Calculations on a two-dimensional crystal of Bi1 Br1 In1 P1 with PBEsol yield a wavenumber of the lowest-lying optical phonon at the Brillouin zone centre (negative if imaginary) of 61.52 cm⁻¹.